We ran BEEF-vdW on a (11$\bar{2}$0)-oriented LiBaInCl$_{6}$ surface [P312, #149] (9.9-Å-thick slab) and found that its electron affinity χ is 4.33 eV. When a 2D form of V$_{2}$CdBr$_{6}$ is calculated with r2SCAN+rVV10, the electron affinity χ is 3.18 eV. When a (0 1 0)-oriented Ga$_{5}$NPAs$_{3}$ surface [Imm2, #44] (7.6-Å-thick slab) is calculated with DFT-PBEsol, the electron affinity χ is 4.61 eV. We ran HSEsol on a 2D form of ordered Sb$_{2}$S$_{0.5}$Te$_{2.5}$ [Cm, #8] (number of layers: 3) (remark: doubtful) and found that its electron affinity χ is 4.22 eV. We ran optPBE-vdW on a 2D form of NiO$_{2}$ [P6$_{3}$mc, #186] (number of layers: 2) and found that its electron affinity χ is 7.32 eV. When a sheet of TeAsCl [P3m1] (1 layer) is calculated with rVV10 (remark: doubtful), the electron affinity χ is 3.89 eV. When the (100) surface of Ag2S [P212121] (8.8 Å film) is calculated with DFT-r2SCAN, the electron affinity χ is 4.03 eV. As measured, Ag2S (P21/c) has an electron affinity of 3.66 eV. We ran DFT-HSE06 on a (1 0 0)-oriented ordered In$_{0.6}$Al$_{0.4}$Sb surface [Imm2, #44] (4.5-Å-thick slab) and found that its electron affinity χ is 3.52 eV. When the (010) surface of CsK2Br3 [Immm] (3.4 Å film) is calculated with HISS, the electron affinity χ is 1.21 eV. When a (1 1 0)-oriented MnFe$_{2}$F$_{8}$ surface [I$\bar{4}$2m, #121] (10.0-Å-thick slab) is calculated with WC (remark: not the ground state), the electron affinity χ is 6.81 eV. We ran DFT-HSE06 on a (11$\bar{2}$0)-oriented ordered CdS$_{0.75}$Te$_{0.25}$ surface [R3m, #160] (8.5-Å-thick slab) and found that its electron affinity χ is 3.89 eV. We ran DFT-PBEsol on a 2D form of ordered Hf$_{0.25}$Zr$_{0.75}$S$_{2}$ [P2/m, #10] (number of layers: 2) and found that its electron affinity χ is 5.40 eV. We ran HISS on a (1 1 0)-oriented half-Heusler NbCoGe surface (14.0-Å-thick slab) and found that its electron affinity χ is 3.98 eV. We ran HISS+SOC on the (010) surface of LaBiO3 [P21/c] (6.3 Å film) and found that its electron affinity χ is 2.00 eV. When a (1 0 0)-oriented ordered Hg$_{0.4}$Zn$_{0.6}$S surface [Imm2, #44] (7.8-Å-thick slab) is calculated with DFT-PBEsol, the electron affinity χ is 4.36 eV. We ran r2SCAN+rVV10 on a (0 0 1)-oriented MgMnF$_{4}$ surface [C2/c, #15] (5.5-Å-thick slab) and found that its electron affinity χ is 2.56 eV.